First-principles data

monoclinic HfO2 (space group P21/c), Al on Hf's site next to W on Hf's site, charge -1, spin 1, about C1 symmetry, nucleus: W with 7 O at 2.04 to 2.20 Å, part of the defect and with the most spin by HSE06 (remark: transition-metal guests' couplings missed their lab check; the orbital term is left out, and may be large; the isotropic part lacks core polarization; in a test radical the isotropic part was over 25% off the all-electron value) -> axial ¹⁸³W hyperfine coupling b (A∥ = a + 2b) -9.55 MHz